{"formula": "Cu (copper)", "sg": "Fm-3m", "case": "atomic fluorine adsorbed on the (111) surface, F* in the middle of the terrace (CN = 1 to terrace Cu), one adsorbate per 7.6 Å step length, non-reconstructed (332) vicinal slab, 11.7 Å terraces, close-packed B-step with a triangular microfacet", "xc": "DFT (PBEsol)", "remark": "not checked against measurements; on a coarse k-mesh; may be a saddle", "energy relative to the most stable mid-terrace site [eV]": 0.52}
{"formula": "wurtzite GaN", "sg": "P63mc", "case": "P migration by the interstitial mechanism, path: the lowest for long-range travel within one plane, charge +3", "xc": "DFT (r2SCAN)", "remark": "a rival form or path lies close; not checked against measurements", "energy barrier to migration with the cell volume changed hydrostatically by -1.5% [eV]": 1.077, "diffusion barrier at +2% equibiaxial strain in the (001) plane [eV]": 0.541}
{"formula": "polar orthorhombic (Pca21) ZrO2 with Ni on 3.12% of the cation sites and compensating vacancies on 1.56% of the O sites", "case": "stress-free, one quasi-random Zr31NiO63 cell, single domain, axis 1 the long one and 3 along the polarization as counted from fluorite", "xc": "DFT (LDA)", "remark": "not checked against measurements", "elastic stiffness C11 [GPa]": 378, "elastic stiffness C22 [GPa]": 378, "elastic stiffness C33 [GPa]": 368, "elastic stiffness C23 [GPa]": 132, "elastic stiffness C13 [GPa]": 127, "elastic stiffness C12 [GPa]": 158}
{"formula": "solid CCl3F3Si (SMILES FC(F)(F)[Si](Cl)(Cl)Cl)", "case": "molecular solid, space group: C2/m, formula units per primitive cell: 2", "xc": "r²SCAN-D4//rev-vdW-DF2", "remark": "the same calculation in rev-vdW-DF2 missed its lab check on differences between like compounds; melting and decomposition are ignored", "log10 of the vapor pressure in Pa at -125 °C": -0.9, "log10 of the vapor pressure in Pa at -75 °C": 2.9, "log10 of the vapor pressure in Pa at -25 °C": 5.1, "log10 of the vapor pressure in Pa at 25 °C": 6.6, "sublimation temperature T_sub at a vapour pressure of 1 mmHg [K]": 186}
{"formula": "Si(001)-2×1 with all other surface sites capped by H", "case": "band of the symmetric Si-H stretch of SiH3 bonded to Ge (one mode per cell) at the reacting site after the step Si2H6(g) → SiH3* + SiH3* (at the two atoms of one dimer (bare Si and bare Ge)), cell area 2.4 nm²", "xc": "rev-vdW-DF2", "remark": "not checked against measurements; the product may have lower forms", "IR intensity per cell from the dynamic dipole normal to the surface [km/mol]": 20}
{"formula": "third transition state in the aqueous cleavage of the Ge-O bond of Ge(OH)2F-OSiH3 (a cluster model of SiGe's oxide) by HF", "case": "3 further explicit waters, etchant at 1 mol/L, associative path; at this point: 2 H transfers", "xc": "ωB97M-V/SMD//B3LYP-D4", "Ge(central)–O(leaving) Wiberg index": 0.54, "IAO-derived charge of the germanium center [e]": 1.76, "leaving O atom charge (IAO) [e]": -0.96}
{"formula": "clean c-TaN(100) substrate, distorted, after ClF3 adsorption", "case": "coverage 0.65 per nm², reacted: split into Cl (on Ta) and 3 × F (on Ta), 3 Cl-F bonds opened", "xc": "r²SCAN+rVV10", "remark": "the thin slab distorts; the surface is metastable, as it has a lower form", "total Bader charge of the atoms originally in the adsorbate [e]": -2.72, "adsorption-induced work function change [eV]": 1.19}
{"formula": "rutile TiO2", "case": "(100) film strained 25% of the way to the lattice of MoO2, space group Pnnm", "xc": "HSE06 on r²SCAN+rVV10 geometries", "remark": "not checked against measurements", "computed band gap [eV]": 3.4}
{"formula": "Si(110)/SiO2/HfO2 stack", "case": "O atom (bonded to 2 Si at 1.61 to 1.67 Å with an angle of 139°; 3.3 Å from the defect's centre; 0.7 Å into the amorphous SiO2 from the Si/SiO2 interface at the channel's upper face) at a Si dangling bond (backed by three Si, a centre of the Pb family) (charge 0; spin moment 1 μB; 0.8 Å into the Si from the Si/SiO2 interface at the channel's upper face) in a stack", "xc": "PBEsol ΔSCF on HSE06 geometries", "remark": "atoms' shifts narrowly missed their lab check; one small model of the interface", "initial-state part of the O 1s shift (relative to the mean line inside the amorphous SiO2 on the channel's upper face without the defect) [eV]": 0.18, "final-state (screening) part of the O 1s shift (relative to the mean line inside the amorphous SiO2 on the channel's upper face without the defect) [eV]": -0.61}
{"formula": "aqueous cleavage of the Si-O bond of Si(CH3)3-OSi(OH)3 (a cluster model of a silylated oxide or low-k film) by F⁻", "case": "microsolvated by 3 extra waters, 1 mol/L etchant, associative route", "xc": "PBE0-D3(BJ)/SMD//B3LYP-D4", "remark": "this method missed its lab check", "ΔG‡ at 25 °C (maximum rise in G from the reactants or any prior minimum) [kJ mol⁻¹]": 97.6, "log10(k_Eyring/s⁻¹) per bond at 25 °C with 1 mol/L etchant": -4.3}
{"formula": "surface step TiI* + H* → Ti* + HI* on TiN(100) terminated by both N and Ti", "xc": "r²SCAN+rVV10//rev-vdW-DF2", "remark": "the same calculation in rev-vdW-DF2 missed its lab check; no saddle, and the path may rise further; the top lies below the separated reactants or products", "top of the proposed energy profile, referenced to the individually adsorbed reactants [eV]": 2.34}
{"formula": "W(NtBu)2(NMe2)2 adsorbed on bare Ge(100), with buckled dimers (p(2×2))", "case": "adsorbed without dissociation, 0.39/nm²", "xc": "r²SCAN+rVV10", "net Bader charge of the adsorbate [e]": 0.10, "change in vacuum level on adsorption [eV]": -1.03}
{"formula": "reduced-density amorphous InGaZnO4 (ρ = 4.75 g cm⁻³)", "case": "Zn atom (bonded to 4 O; 3.86 Å from the defect) at an O vacancy (charge +2; the missing O was bonded to 3 In and 1 Ga; nearest metals In at 2.4 Å, In at 2.6 Å, Ga at 2.7 Å, In at 3.0 Å and Zn at 3.6 Å)", "xc": "DFT (r2SCAN)", "remark": "not checked against measurements; a learned potential made the glass; the structure isn't a minimum in HSE06; includes a lasting rearrangement of the glass; without the cell's charged background, about 0.2 eV higher per unit of positive charge; with the core hole its sign may differ", "Zn 1s BE shift (initial state only) vs. mean Zn BE of the defect-free film [eV]": 0.09, "change in the atom's initial-state Zn 1s binding energy on introducing the defect [eV]": 0.06}
{"formula": "interstitial H in a heterostructure of amorphous Al2O3 between TiN(001) electrodes carrying 5.2 extra O per square nanometre", "case": "8.4 Å from the electrode's outer plane at interface 1, in the amorphous Al2O3, 8.6×10¹³ per cm²", "xc": "LAK", "remark": "one site in one model; a lone defect's would differ; only one void was searched; not checked against measurements", "E^f at EF of the metal electrode, vs. H2 molecules [eV]": -0.08}
{"formula": "Sr3Li4Sb4", "sg": "Immm", "case": "r2SCAN-relaxed structure, a < b < c", "xc": "hybrid DFT (HSE06)", "remark": "without dispersion, so weakly bound layers or chains may lie too far apart; its Fermi surface is small, so slight doping could change this greatly", "ballistic conductance per unit area across the (111) plane [×10¹⁵ S/m²]": 0.0221}
{"formula": "PtCu3", "sg": "Pm-3m", "xc": "r²SCAN + spin-orbit coupling", "remark": "not checked against measurements", "square of the Drude plasma energy, (ħω_p)² [eV²]": 42.1}
{"formula": "a-In–Ga–Zn–O with cation ratio In:Ga:Zn = 2:2:1", "case": "O atom (of a hydroxyl; neighbours Zn at 1.92 Å (which has 4 O), In at 2.06 Å (5 O); H at 0.991 Å; 0.99 Å from the defect) at interstitial H (charge -1; as a hydroxyl; nearest metals Zn at 2.4 Å, Ga at 2.5 Å, In at 2.5 Å, In at 3.0 Å and Ga at 3.2 Å)", "xc": "LAK on r²SCAN geometries", "remark": "such values missed their lab check; a learned potential made the glass; it may ionize in a larger cell; metals trap two of the electrons, and in HSE06 such forms are almost never as stable as charge +1", "¹⁷O QCC (C_Q) [MHz]": 4.70, "EFG asymmetry parameter η": 0.85}
{"formula": "a-In–Ga–Zn–O with cation ratio In:Ga:Zn = 5:1:6", "case": "O atom (bonded to 1 In, 1 Ga and 2 Zn; 2.82 Å from the defect) at an O vacancy (charge 0; the missing O was bonded to 1 In, 1 Ga and 1 Zn; nearest metals Zn at 1.5 Å, Ga at 1.7 Å, In at 2.7 Å, Zn at 3.2 Å and Zn at 3.4 Å)", "xc": "DFT (r2SCAN)", "remark": "such values missed their lab check; a learned potential made the glass; it may ionize in a larger cell", "¹⁷O QCC (C_Q) [MHz]": 2.48, "EFG asymmetry parameter η": 0.39}
{"formula": "O vacancy with added H near the interface of orthorhombic Hf0.5Zr0.5O2(100) on amorphous SiO2", "case": "at a depth of 0.7 Å in orthorhombic Hf0.5Zr0.5O2, measured from interface 1", "xc": "TASK", "remark": "one site in one model; a metastable level in HSE06; the passivant doesn't stay bonded at the defect; includes a wider rearrangement of the stack; its depth differs with its charge; the same calculation in HSE06 missed its lab check", "CTL (+3/+2) relative to the o-Hf0.5Zr0.5O2 VBM [eV]": 4.45}
{"formula": "PSG with a cation fraction P/(P + Si) of 1/9 (model Si32P4O74)", "case": "reaction Si-O + H2O → Si-OH + H-O of one molecule with one Si-O bond, at one Si–O–P site with a 130° angle, chosen for a low-energy product, scissile bond 1.65 Å, 4 O on the attacked Si, 1 P and 1 Si on the leaving O", "xc": "rev-vdW-DF2 on r²SCAN+rVV10 geometries", "remark": "not checked against measurements; the glass is a bond-switching model", "ΔE(free molecule + empty glass → pre-reaction complex) [eV]": -0.21}
{"formula": "isolated system of one neutral magnesium atom and one neutral chromium atom", "case": "for the lowest state found, signed by the polarity of the chromium end", "xc": "scalar-relativistic r²SCAN", "dipole at 1 Å internuclear separation [D]": 2.78, "dipole at 1.1 Å internuclear separation [D]": 3.60, "dipole at 1.2 Å internuclear separation [D]": 1.07, "dipole at 1.3 Å internuclear separation [D]": 0.46, "dipole at 1.4 Å internuclear separation [D]": 0.62, "dipole at 1.5 Å internuclear separation [D]": 0.99}
{"formula": "hydroxyl-covered (0001) face of alpha-Al2O3 bearing 15.3 bridged OH groups per square nanometre", "case": "C atom (bonded to 3 H and Al; one of 3 alike) of intact adsorbed AlMe3, surface coverage 0.73 nm⁻²", "xc": "HSE06 ΔSCF on r²SCAN+rVV10 geometries", "remark": "its lab check passed, but had no case like this", "carbon 1s ionisation energy referred to the adsorbate-free surface's vacuum level after calibration against a single measured line [eV]": 287.64}
{"formula": "the reaction CHCHCHCHCH* → CHCHCCHCH* + H* on Si-terminated PtSi(011) (axes b < a < c)", "xc": "rev-vdW-DF2", "remark": "not checked against measurements", "reaction energy E_rxn, non-interacting separate adsorbates [eV]": -0.01}
{"formula": "one N atom replacing one O atom in amorphous In-Ga-Zn oxide (In:Ga:Zn atomic ratio 1:2:1)", "case": "at an O site originally bonded to Ga at 1.84 Å, Zn at 1.88 Å, Ga at 1.88 Å, Fermi level at the conduction band minimum, against ½N2 and ½O2", "xc": "HISS", "remark": "a learned potential made the glass; not checked against measurements, and a related check on crystals missed; one site in one model; may include the glass's own relaxation", "formation energy in charge state +1 [eV]": 5.13, "formation energy in charge state -1 [eV]": 3.30}
{"formula": "conversion of adsorbed CH2 and adsorbed oxygen into adsorbed CH and adsorbed OH on Ni(111)", "xc": "harmonic transition-state theory on rev-vdW-DF2", "remark": "this method missed its lab check on barriers", "log10 of the site-normalized forward rate constant in s⁻¹ at unit coverages, 200 °C": 1.6, "log10 of the site-normalized forward rate constant in s⁻¹ at unit coverages, 300 °C": 3.7, "log10 of the site-normalized forward rate constant in s⁻¹ at unit coverages, 400 °C": 5.1, "common logarithm of the rate constant of the back reaction in s⁻¹ per site, at 300 °C and unit coverages": 2.5}
{"formula": "4H-silicon carbide", "case": "H_i–Ga_Si center, 4H polytype, charge 0, C1 symmetry, local vibrational mode: the 3rd highest of 3, a bend or wag of H across its bond to C, in a phonon gap", "xc": "DFT (r2SCAN)", "remark": "its lab check passed, but had no case like this", "harmonic wavenumber ν̃ [cm-1]": 667}
{"formula": "gas-phase reaction cyclo[CH2CH2CH2CH2CH2CH2CHCH] → cyclo[CH2CH2CH2CH2CHCHCHCH] + H2", "xc": "ωB97M-V//PBE0-D3(BJ)", "remark": "this method missed its lab check on main-group barriers", "activation enthalpy ΔH‡ at 298 K, one step [kJ mol⁻¹]": 277.6}
{"formula": "bare Ir(111)", "case": "C atom (in C14H17Ru; bonded to C and Ru, and to 3 Ir of the surface) of reacted Ru(EtCp)2 (split into C14H17Ru (on Ir) and H (on Ir)), coverage 0.98 per nm²", "xc": "RPBE ΔSCF on r²SCAN+rVV10 geometries", "remark": "its lab check passed, but had no case like this; other products may be lower", "binding energy Eb of the carbon 1s level with respect to the Fermi energy after calibration to one experimental line [eV]": 284.24}
{"formula": "In2O3 (amorphous)", "case": "O atom (bonded to 3 In; 3.48 Å from the defect) at interstitial H (charge -1; as a hydroxyl; nearest metals In at 2.7 Å, In at 2.7 Å, In at 2.8 Å, In at 3.0 Å and In at 3.1 Å)", "xc": "DFT (r2SCAN)", "remark": "not checked against measurements; a learned potential made the glass; it may ionize in a larger cell; metals trap two of the electrons, and in HSE06 such forms are almost never as stable as charge +1; without the cell's charged background, about 0.2 eV higher per unit of positive charge; with the core hole its sign may differ", "O 1s BE shift (initial state only) vs. mean O BE of the defect-free film [eV]": -0.50, "change in the atom's initial-state O 1s binding energy on introducing the defect [eV]": 0.02}
{"formula": "the reaction RuCp2* + O* → Ru(Cp)* + cyclo[CH(O)CHCHCHCH]* on Ru(10-15)", "xc": "harmonic transition-state theory on optB88-vdW//rev-vdW-DF2", "remark": "the same calculation in rev-vdW-DF2 missed its lab check on barriers; only an estimate, as no saddle converged", "log10 of the site-normalized forward rate constant in s⁻¹ at unit coverages, 200 °C": -11.0, "log10 of the site-normalized forward rate constant in s⁻¹ at unit coverages, 300 °C": -7.0, "log10 of the site-normalized forward rate constant in s⁻¹ at unit coverages, 400 °C": -4.2, "common logarithm of the rate constant of the back reaction in s⁻¹ per site, at 300 °C and unit coverages": -8.0}
{"formula": "amorphous HfO2/amorphous InGaZnO4 heterostructure", "case": "model's only O atom bonded to two Hf, one Ga and one In in the amorphous HfO2 in a stack", "xc": "PBEsol on HSE06 geometries", "remark": "atoms' shifts narrowly missed their lab check; one small model of the interface; the band offset between the layers probably has the wrong sign", "O 1s ΔBE (initial state) vs. the a-InGaZnO4 interior average [eV]": -0.34}
{"formula": "a 5-layer stack of MoS2 in AbA CaC AbA BaB AbA stacking", "case": "sites lettered from the bottom, anions in capitals", "xc": "DFT (LDA)", "remark": "not checked against measurements", "computed band gap [eV]": 0.8}